1. trigonal Ag₂ZrP₂ (No. 164): PBEsol V/N 17.7 Å³/atom
2. ZrAuZn4 (P6/mmm): PBEsol near-Fermi-level density of states (DOS, window half-width ≈ 0.2 eV) 0.398 states/eV per atom
3. stannite-type CuMn₂InSe₄, -0.75% biaxial strain in the (001) plane: r2SCAN net spin moment 0.00 μ_B/atom
4. cubic TaMn₄Ru (No. 216), +2% biaxial strain in the (111) plane: HISS near-Fermi-level density of states (DOS, window half-width ≈ 0.2 eV) 0.500 states/eV per atom, strain energy 15.12 meV per atom, average in-plane normal stress (+ tensile, − compressive) 9.656 GPa
5. monoclinic BiSbO₄ (No. 8): PBEsol shear modulus (VRH average) 37.01 GPa, polycrystalline Young's modulus (Hill) 98.75 GPa, VRH Poisson's ratio 0.334, polycrystalline P-wave velocity 4.538 km s⁻¹, S-wave velocity of the polycrystalline material 2.265 km s⁻¹
6. InAlBi2 (Pmmn), on the lattice of InAlSb2: r2SCAN (remark: without LO-TO splitting) top zone-centre optical mode 241 cm^-1
7. Cd2InBiO6 (R3): LDA (remark: doubtful: it includes the strain energy of another functional's geometry) enthalpy of formation -1.44 eV per atom
8. tetragonal SrHgF₄ (No. 123), on the lattice of CaHgF4: HSE06 strong-absorption onset (α = 10 μm⁻¹) 6.295 eV, spectral reflectance at 589 nm 4.627 %, 589 nm refractive index 1.548, extinction coefficient at 589 nm 0.000, 193 nm refractive index 1.775, extinction coefficient at 193 nm 0.172